The (110) face of Ni3Ga7 (space group No. 229) (non-spin-polarized) was studied in r2SCAN, where its specific surface energy equals 1.29 J/m^2.
The (100) face of Fe3Ni3B2 (space group No. 4) was studied in r2SCAN, where its specific surface energy equals 2.50 J/m^2.
The (0001) face of Zr6NiGa2 (space group No. 189) was studied in r2SCAN, where its specific surface energy equals 1.81 J/m^2.
The (031) face of Sr3Ni2Ga9 (space group No. 71) (non-spin-polarized) was studied in r²SCAN+rVV10, where its specific surface energy equals 0.95 J/m^2.
Within r²SCAN+rVV10, the (20-1) face of Sc5SbTe5 (space group No. 12) is found to have a specific surface energy of 0.60 J/m^2.
Within r²SCAN+rVV10, the (100) face of tolovkite (IrSbS) is found to have a specific surface energy of 1.52 J/m^2.
Within PBEsol, the (001) face of Ta5Au (space group No. 65) is found to have a specific surface energy of 2.55 J/m^2.
Within PBEsol, the (10-10) face of La7GaTi8Sb8O48 (space group No. 149) (remark: may be polar) is found to have a specific surface energy of 1.33 J/m^2.
Within r2SCAN, the (0001) surface of Sm6NpO12 (space group R-3) is found to have a specific surface energy of 0.86 J/m^2.
Within r²SCAN+rVV10, the (311) face of Bi5Se8 (space group No. 216) is found to have a specific surface energy of 0.29 J/m^2.
Within r2SCAN, the (001) face of Mg4ScAl3Cr4S16 (space group No. 10) is found to have a specific surface energy of 0.69 J/m^2.
The (101) face of NdCu9Sn4 (space group No. 140) was studied in r2SCAN, where its specific surface energy equals 1.14 J/m^2.
Within PBEsol, the (10-3) face of CuAl7Ti8N16 (space group No. 2) is found to have a specific surface energy of 1.39 J/m^2.
Within r2SCAN, the (02-21) face of TiSn15S32 (space group No. 166) is found to have a specific surface energy of 0.35 J/m^2.
The (010) face of AuIr7N16 (space group No. 1) was studied in r2SCAN, where its specific surface energy equals 0.78 J/m^2.
Within r2SCAN, the (010) face of YMg4Cu (space group No. 65) is found to have a specific surface energy of 0.91 J/m^2.
Within r²SCAN+rVV10, the (132) face of In5AsP4 (space group No. 82) is found to have a specific surface energy of 0.82 J/m^2.
Within PBEsol, the (100) face of LiMgCuAl (space group No. 216) is found to have a specific surface energy of 1.22 J/m^2.
The (011) face of Ba2CdSb2 (space group No. 36) was studied in r²SCAN+rVV10, where its specific surface energy equals 0.63 J/m^2.
The (10-11) face of Nb2CP (space group No. 194) was studied in PBEsol, where its specific surface energy equals 2.32 J/m^2.
The (110) face of Ag2In2GeSe6 (space group No. 9) was studied in r2SCAN (remark: may be polar), where its specific surface energy equals 0.31 J/m^2.
Within r2SCAN, the (10-1) face of Tl2ThTe3 (space group No. 12) is found to have a specific surface energy of 0.28 J/m^2.
The (110) face of A15 Nb3Os (space group No. 223) was studied in PBEsol, where its specific surface energy equals 3.02 J/m^2.
Within r2SCAN, the (001) face of PrNiBi2 (space group No. 129) (non-spin-polarized) is found to have a specific surface energy of 0.71 J/m^2.
The (100) surface of Nb3Ru5B2 (space group P4/mbm) was studied in r2SCAN, where its specific surface energy equals 2.99 J/m^2.
Within r²SCAN+rVV10, the (0001) surface of Ca2NCl (space group R-3m) is found to have a specific surface energy of 0.79 J/m^2.
Within r2SCAN, the (001) face of Ca2YSbO6 (space group No. 14) is found to have a specific surface energy of 1.28 J/m^2.
Within r2SCAN, the (100) face of CeRh2As2 (space group No. 129) is found to have a specific surface energy of 0.96 J/m^2.
Within r2SCAN, the (101) face of Pt4B3 (space group No. 15) is found to have a specific surface energy of 1.14 J/m^2.
Within r2SCAN, the (22-1) face of Cs16Hg8I7Br24Cl (space group No. 8) is found to have a specific surface energy of 0.09 J/m^2.
The (103) surface of Si2H2S3 (space group P-421c) was studied in r²SCAN+rVV10, where its specific surface energy equals 0.16 J/m^2.
The (111) surface of PbZrF6 (space group C2/m) was studied in r2SCAN, where its specific surface energy equals 0.40 J/m^2.